DFT results

1. InB7N8 (Amm2, no. 38), at 2 gigapascals: rev-vdW-DF2 a 2.589 angstrom, cell parameter along the b axis 12.57 angstrom, cell parameter along the c axis 9.349 angstrom, volumetric mass density 3.300 g cm⁻³, average nearest-neighbor distance 1.479 angstrom, shortest N nearest-neighbour distance 1.346 angstrom
2. Cu2InGaO4 (P-3m1, no. 164), +2.4% (0001) biaxial strain: PBEsol a 3.213 angstrom, cell parameter along the c axis 11.39 angstrom, volumetric mass density 6.124 g cm⁻³, average nearest-neighbor distance 1.902 angstrom, shortest In nearest-neighbour distance 2.162 angstrom, distance from In to its farthest first-shell neighbor 2.162 angstrom
3. Ti4CN3 (Pmmm, no. 47), +4.5% (001) biaxial strain: PBEsol a 3.124 angstrom, cell parameter along the b axis 4.407 angstrom, cell parameter along the c axis 5.843 angstrom, volumetric mass density 5.067 g cm⁻³, average nearest-neighbor distance 2.134 angstrom, shortest Ti nearest-neighbour distance 2.129 angstrom
4. PbGeAs2 (P3m1, no. 156): PBE+D3(BJ) a 3.972 angstrom, cell parameter along the c axis 8.715 angstrom, volumetric mass density 5.993 g cm⁻³, average nearest-neighbor distance 2.535 angstrom
5. ordered Ta0.25Nb0.75N (Imm2, no. 44), +1.2% (001) biaxial strain: PBEsol a 2.990 angstrom, cell parameter along the b axis 11.17 angstrom, cell parameter along the c axis 5.081 angstrom, volumetric mass density 10.09 g cm⁻³, average nearest-neighbor distance 2.194 angstrom, shortest Nb nearest-neighbour distance 2.198 angstrom
6. Fe2CoPt5Ni2 (P4mm): PBE a 2.713 angstrom, cell parameter along the c axis 18.55 angstrom, volumetric mass density 15.37 g cm⁻³, average nearest-neighbor distance 2.661 angstrom, shortest Pt nearest-neighbour distance 2.635 angstrom, distance from Pt to its farthest first-shell neighbor 2.713 angstrom
7. Ti8Mo4CN3 (P-3m1), at 12 GPa: r2SCAN a 2.872 angstrom, cell parameter along the c axis 27.94 angstrom, volumetric mass density 6.830 g cm⁻³, average nearest-neighbor distance 2.244 angstrom, shortest Mo nearest-neighbour distance 2.814 angstrom, distance from Mo to its farthest first-shell neighbor 2.872 angstrom
8. Nb2Mo3Co3 (Amm2, no. 38): PBE a 4.383 angstrom, cell parameter along the b axis 5.200 angstrom, cell parameter along the c axis 10.16 angstrom, volumetric mass density 9.331 g cm⁻³, average nearest-neighbor distance 2.579 angstrom
9. ZnSiO3 (R32, no. 155): PBE a 4.970 angstrom, cell parameter along the c axis 12.90 angstrom, volumetric mass density 5.109 g cm⁻³, average nearest-neighbor distance 1.853 angstrom, shortest Si nearest-neighbour distance 1.803 angstrom, distance from Si to its farthest first-shell neighbor 1.862 angstrom [measured: ZnSiO3 (ilmenite, R-3): density = 5.253 g/cm³ (X-ray density, powder X-ray diffraction)]
10. Si4C3Ge (P3m1, no. 156): rev-vdW-DF2 a 3.046 angstrom, cell parameter along the c axis 13.32 angstrom, volumetric mass density 3.429 g cm⁻³, average nearest-neighbor distance 1.956 angstrom
11. TiCo (P-6m2, no. 187): PBEsol a 2.821 angstrom, cell parameter along the c axis 3.757 angstrom, volumetric mass density 6.851 g cm⁻³, average nearest-neighbor distance 2.486 angstrom, min. NN distance for Co 2.486 angstrom
12. Cd3BiNAs2 (P-6m2): r2SCAN a 4.399 angstrom, cell parameter along the c axis 11.07 angstrom, volumetric mass density 6.358 g cm⁻³, average nearest-neighbor distance 2.468 angstrom, shortest N nearest-neighbour distance 2.410 angstrom, distance from N to its farthest first-shell neighbor 2.540 angstrom